OsAl (space group Pm-3m), vacancy-mediated migration of vanadium, on the Al sublattice, in a pair with one Al vacancy by RPBE on r2SCAN geometries (remark: not checked against measurements; a lower, disordered structure isn't counted; in the lowest pair an atom of Os has filled the Al vacancy and left its own site empty) -> solute-vacancy binding energy (positive if they attract) -0.01 eV
platinum dialuminide (space group Fm-3m), CaF2-type, (111) biaxial tension, equal in-plane strains, zero out-of-plane normal stress by r2SCAN (remark: past the first instability in r2SCAN) -> strain normal to the plane (at 8% biaxial strain) -6.7 %, strain normal to the plane (at 10% biaxial strain) -7.9 %, strain normal to the plane (at 12% biaxial strain) -9.0 %, strain normal to the plane (at 14% biaxial strain) -10.0 %, strain normal to the plane (at 16% biaxial strain) -10.8 %, strain normal to the plane (at 18% biaxial strain) -11.7 %
hafnium metal (space group P6<sub>3</sub>/mmc), vacancy-mediated migration of Au, on the Hf sublattice, in a pair with one Hf vacancy by optB86b-vdW on r2SCAN geometries (remark: not checked against measurements) -> migration barrier (within the (001) plane) 0.78 eV, upper bound on the migration barrier (in all three dimensions) 0.95 eV, top of the highest hop in which the guest moves (above the lowest guest-vacancy pair) 0.78 eV, solute-vacancy binding energy (positive if they attract) 0.11 eV
sapphire (aluminum(III) oxide), F<sub>O</sub>-La<sub>Al</sub>, charge 0, spin 1/2, about C1 symmetry, nucleus: Al with 5 O at 1.81 to 2.03 Å, with the most spin by HSE06 (remark: this charge is never the stable one; the isotropic part lacks core polarization) -> isotropic ²⁷Al hyperfine coupling a 682 MHz, axial ²⁷Al hyperfine coupling b (A∥ = a + 2b) 30.9 MHz
Mn diffusion along the Σ27 (115)[1-10] symmetric tilt grain boundary in fcc Cu by r2SCAN (remark: this method missed its lab check) -> energy of the substitutional Mn above the most stable state of Mn there 0.00 eV, energy of the pair of substitutional Mn and a vacancy on Cu sites above the most stable state of Mn there 0.87 eV, energy of the Mn interstitial or interstitialcy above the most stable state of Mn there 1.50 eV
HfZrO4 (space group Pc), W on Hf's site next to interstitial H, net spin 2 μB at charge -1 and 1 μB at charge -2, in a metastable form at charge -1 by HSE06 (remark: such values missed their lab check) -> relaxation energy (charge -1, from the geometry of charge -2) 1.20 eV, Huang Rhys factor (charge -1, from the geometry of charge -2) 48, effective phonon energy (charge -1, along the -1/-2 configuration coordinate) 20 meV, relaxation energy (charge -2, from the geometry of charge -1) 1.19 eV, Huang Rhys factor (charge -2, from the geometry of charge -1) 40, effective phonon energy (charge -2, along the -1/-2 configuration coordinate) 24 meV
bare β-Ga2O3(010), surface Ga atom (bonded to 3 O, and to Cl of the adsorbate; level with the adsorbate-free surface's top heavy atom; one of 2 alike) beside intact adsorbed HfCl4, coverage 0.73 per nm² by HSE06 ΔSCF on r2SCAN+rVV10 geometries (remark: its lab check passed, but had no case like this; the surface is metastable, as it has a lower form; its calibration, in a metal, may not carry over; at best metastable, as a reacted form is lower; a bond of the surface opens) -> core-level Ga 2p3/2 binding energy (from the vacuum level of the adsorbate-free surface, calibrated to one measured line) 1123.96 eV
rutile GeO2 (space group P42/mnm), Tc on Ge's site, charge +2, spin 1/2, about D2h symmetry, nucleus: Ge with 6 O at 1.85 to 1.99 Å, 3.5 Å from the atom with the most spin, mean of 4 alike by r2SCAN on HSE06 geometries (remark: the sign means little, as η is near 1) -> quadrupole coupling eQVzz/h of ⁷³Ge -19.6 MHz
(Zn, Si) co-doped layered hexagonal AlN with 16.7% Zn and 16.7% Si on the cation sites, layers held flat, 0% biaxial strain relative to the wurtzite phase's (0001) plane, one Al<sub>32</sub>Zn<sub>8</sub>Si<sub>8</sub>N<sub>48</sub> SQS cell by r2SCAN (remark: not checked against measurements) -> lattice constant a 3.103 Å, lattice constant c 4.640 Å
amorphous InGaZnO_x (In/Ga/Zn molar ratio 1/4/1), O atom (bonded to 2 Ga and 1 Zn; 2.54 Å from the defect) at an O vacancy holding one H (charge +1; as H on metal; the missing O was bonded to 3 Ga and 1 Zn; nearest metals Ga at 1.8 Å, Ga at 2.0 Å, Ga at 2.4 Å, Zn at 2.6 Å and Ga at 3.6 Å) by r2SCAN (remark: not checked against measurements; a learned potential made the glass; without the cell's charged background, about 0.2 eV higher per unit of positive charge; with the core hole its sign may differ) -> initial-state O 1s binding-energy shift (relative to its element's mean in the defect-free film) 0.26 eV, initial-state O 1s binding-energy shift (relative to the same atom without the defect) 0.35 eV
amorphous In-Zn oxide (In:Zn = 2:1), O atom (bonded to 3 In; 3.77 Å from the defect) at an O vacancy (charge +2; the missing O was bonded to 3 In; nearest metals In at 1.9 Å, In at 2.2 Å, In at 2.5 Å, In at 3.0 Å and In at 3.2 Å) by LAK on r2SCAN geometries (remark: such values missed their lab check; a learned potential made the glass) -> quadrupole coupling C_Q of ¹⁷O 5.42 MHz
ferroelectric Pca2_1 ZrO<sub>2</sub>(111) film sandwiched between Ru(0001) electrodes under short-circuit conditions, film thickness: 10 cation planes, electrodes: hcp Ru strained to the film, interfaces: abrupt, single domain, P reference: cubic fluorite by TASK on r2SCAN+rVV10 geometries (remark: the same calculation in r2SCAN+rVV10 missed its lab check; includes any change in the interface's bonding) -> change in the electron barrier on polarization switching (pointing away from the electrode minus toward it) -0.27 eV
hydroxylated monoclinic ZrO2(001), with 7.5 bridging OH per nm², C atom (in C9H24N3Zr; bonded to 2 H, N and C; one of 3 alike) of the adsorbed product of the step O-H* + Zr(NEtMe)4 → O-Zr(NEtMe)3* + HNEtMe, coverage 0.93 per nm² by r2SCAN ΔSCF on r2SCAN+rVV10 geometries (remark: its lab check passed, but had no case like this; the product may have lower forms) -> core-level C 1s binding energy (from the vacuum level of the adsorbate-free surface, calibrated to one measured line) 290.44 eV
breakdown of CHCHCCHCHCHCCH already adsorbed on rhodium (100) into CHCCHCHCHCCH* and CH* by harmonic transition-state theory on optB88-vdW//rev-vdW-DF2 (remark: the same calculation in rev-vdW-DF2 missed its lab check on barriers) -> log10 of the forward rate constant in s⁻¹ (200 °C) 0.7, log10 of the forward rate constant in s⁻¹ (300 °C) 3.0, log10 of the forward rate constant in s⁻¹ (400 °C) 4.6, log10 of the backward rate constant in s⁻¹ (300 °C, per site at unit coverages) -2.1
Zr (space group P63/mmc), in shear on (0001) along [1-100], other stresses relaxed by r2SCAN -> strain energy (at 1.4% shear strain) 0.5 meV/atom, strain energy (at 3.5% shear strain) 3.0 meV/atom, strain energy (at 7% shear strain) 11.6 meV/atom, strain energy (at 10.5% shear strain) 24.9 meV/atom, strain energy (at 14% shear strain) 41.7 meV/atom, strain energy (at 15.8% shear strain) 51.1 meV/atom
interfacial P in the Ir(111)/N-TaN(0001) coincidence interface (N-terminated TaN, WC structure type), one impurity atom per 1.02 nm², near-coincidence match of 16:13 surface cells, in-plane rotation 13.9°, misfit accommodated by straining TaN 2.7% and 2.7% by PBEsol (remark: the same calculation in r2SCAN missed its lab check; an idealized interface, with no sites tried inside the TaN; the fracture surfaces are metastable) -> Rice-Wang change in the work of separation per solute atom (negative if embrittling) (solute on the TaN fracture surface) 0.12 eV